{"compound": "dimerized Si(100) (2×1) carrying 6.8 Br atoms/nm² on former H sites of an adlayer of one H per dimer atom", "system": "recoil ejection of SiBr from the surface, 16.44 eV center-of-mass recoil of SiBr along the outward normal, with its Si atom 2.10 Å below the highest atom and 3 Si-Si bonds to the substrate, cell area 1.18 nm², T = 0 K, one trajectory", "method": "r2SCAN molecular dynamics", "greatest force pulling the SiBr back [eV/Å]": 4.71, "rise of the SiBr at the greatest force [Å]": 1.28, "angle of its flight from the normal (as the SiBr comes clear) [degrees]": 7, "kinetic energy of its lateral motion (as the SiBr comes clear) [eV]": 0.09, "kinetic energy of its rotation and vibration (as the SiBr comes clear) [eV]": 0.25, "kinetic energy of the slab (as the SiBr comes clear) [eV]": 0.94}